Calculated properties

| compound | symmetry | system | functional | result | observed |
|---|---|---|---|---|---|
| LaFe₄P₁₂ | Im3̄ | biaxially strained by +2.25% in the (001) plane, cell otherwise fixed | PBEsol | average distance from each atom to its closest neighbor 2.293 angstrom; min. La–1NN distance 2.982 angstrom; distance from La to its farthest first-shell neighbor 3.403 angstrom | - |
| ScInAlGaN₄ | P2/m | - | PBEsol | minimum optical phonon frequency ω_min at the Γ point (imaginary modes negative) 122.7 1/cm | - |
| rutile-type ZnF₂ | - | under an applied pressure of 2.5 GPa | PBE | calculated band gap Eg 3.63 eV | ZnF2 (P42/mnm) at ambient pressure: band gap 7.0 eV |
| WC-type NbN | P-6m2 | - | PBE | heat of formation -1.24 eV per atom | NbN (phase not stated): formation enthalpy -59 kcal/mol (298 K) |